DFT results

Formula  Symmetry  Case  Theory  Result
cubic Yb4As3  -  neutral N interstitial defect, periodic cell with 28 atoms  MS0  N(E) within ~0.4 eV of E_F 0.406 states/eV per atom
RuRhCo  #107  neutral Rh monovacancy, periodic cell with 27 atoms  DFT (r2SCAN)  mean outward displacement of first-shell atoms from the defect site -0.017 Å; displacement d_max of the most displaced host atom 0.036 Å